Q: What does r²SCAN+rVV10 give for Sr2ZnBiN (P21/m, monoclinic)?
A: The elastic constant C44 is 31.8 GPa, the elastic constant C55 is 24.1 GPa, the elastic constant C66 is 33.5 GPa, the elastic constant C15 is 5.5 GPa, the elastic constant C25 is 1.4 GPa and the elastic constant C35 is 3.4 GPa.

Task: estimate the r²SCAN+U result for CuMgMn4O8 (P1, triclinic).
Answer: energy above the hull (EAH) 36 meV per atom and ρ 4.78 g cm⁻³

Q: What does r²SCAN+rVV10 give for Sr2CaBiP (P4/mmm, tetragonal)?
A: The energy separation between the two highest valence bands is 0.00 eV.

Q: What does r²SCAN give for Ca2MgPt2 (C2/c, monoclinic)?
A: The 5d orbital population per Pt atom (occupied states) is 9.4 and the centroid of the occupied Pt 5d PDOS (EF = 0) is -3.13 eV.

Q: What does r²SCAN give for ScRuAl3 (Pm-3m)?
A: The computed band gap is 0.00 eV.

Task: estimate the r²SCAN result for Ti6Sn2C (Fm-3m, cubic).
Answer: Fermi-level density of states g(EF) in the presence of SOC 0.34 per eV per atom

Q: What does r²SCAN+rVV10 give for Ba12FeSi3S20 (Pm)?
A: The me* (DOS) is 3.5 m_e, the effective density of states for electrons at room temperature is 1.6e+20 cm⁻³, the CB1–CB2 separation within the CBM spin channel is 0.96 eV, the effective mass of a hole (m*h) is 7.5 m_e, the mdh* is 4.4 m_e and the hole effective density of states (Nv) at room temperature is 2.3e+20 cm⁻³.

Q: What does r²SCAN give for LaIrPdSb2 (P4/nmm, tetragonal)?
A: The mean interband ε″ (800–2500 nm) is 21.

Task: estimate the r²SCAN result for Ho4Co3Ga16 (P4/mmm).
Answer: CIELAB lightness 80, redness (a*) 0.00, b* value 0.00 and CIELAB chroma C* 0.00

Q: What does r²SCAN+U+rVV10 give for NaCaFe2Cl8 (P-1)?
A: The cell volume per atom is 26.7 Å³ per atom.

Q: What does r²SCAN give for ZrFeCoSn (F-43m, cubic)?
A: The shortest Fe–Sn bond length is 2.73 Å and the shortest Zr–Co bond length is 2.73 Å.

Task: estimate the r²SCAN+rVV10 result for RbMnSe2 (I-4m2, tetragonal).
Answer: formation energy per atom -0.97 eV per atom